Computed values

We ran PBEsol on AgAsSnS₄ (Imma, orthorhombic) (remark: doubtful) and found that its ε(0) is 33.6.
In experiments on unstrained ZnSnAs2 (chalcopyrite, I-42d), the band gap is 0.73 eV (at Γ). We ran GW (G₀W₀@HSE06) on chalcopyrite zinc tin diarsenide (uniaxially strained by -1.6% along [001]) and found that its calculated Eg is 0.74 eV.
When LuCuSn intermetallic (P6₃mc, hexagonal) is calculated with PBEsol, the lowest ω_opt(Γ) (< 0 if imaginary) is 92.57 cm-1.
When WTiSe₃Te (P3m1, trigonal) (-1.5% equibiaxial strain in (0001)) is calculated with rVV10, the near-Fermi-level density of states (DOS, window half-width ≈ 0.4 eV) is 0.449 states/eV per atom, the strain energy is 4.950 meV atom⁻¹ and the mean in-plane stress (negative in compression) is -2.171 GPa.
When CuNiGe₃O₈ (Cm, monoclinic) (-1.5% equibiaxial strain in (100)) is calculated with r2SCAN (remark: doubtful: two programs disagree under PBEsol), the strain energy is 6.524 meV atom⁻¹.
We ran PBEsol on CaSnS₃ (calcium tin sulfide) (R3̄c, rhombohedral) (remark: without LO-TO splitting) and found that its highest optical phonon frequency at Γ is 343 cm-1.
When Na3AuO (Pm-3m) (+2% biaxial strain in the (001) plane) is calculated with r2SCAN, the calculated Eg is 1.33 eV.
When HgSiF₆ (mercuric silicofluoride) (R3̄, rhombohedral) (lattice parameters set to HgGeF₆ values) is calculated with PBEsol, the calculated Eg is 3.02 eV.
We ran PBEsol on Zr₄AgGa intermetallic (I422, tetragonal) (uniaxially strained by -2.4% along [100]) and found that its near-Fermi-level density of states (DOS, window half-width ≈ 0.2 eV) is 1.126 states/eV per atom, its strain energy is 3.489 meV atom⁻¹ and its uniaxial stress (+ tensile, − compressive) is -2.012 GPa.
When BeZnSn₂As₄ (beryllium zinc tin arsenide) (I4̄2m, tetragonal) is calculated with MACE-MPA-0 (machine-learned potential), the C44 is 36.19 GPa, the VRH Poisson's ratio is 0.308, the aggregate compressional wave velocity VP is 4.432 km s⁻¹, the S-wave velocity of the polycrystalline material is 2.334 km s⁻¹ and the θD from the mean sound velocity is 267.8 K.
When Sc₃Ru₂Ga intermetallic (P4/mmm, tetragonal) is calculated with PET-OMat-S (machine-learned potential), the average volume per atom is 17.4 Å3/atom.
We ran PBEsol on MgCd2Zn2Se5 (Imm2) (remark: doubtful) and found that its mean electronic dielectric constant ε∞ is 6.976 and its n∞ (orientational average) is 2.641.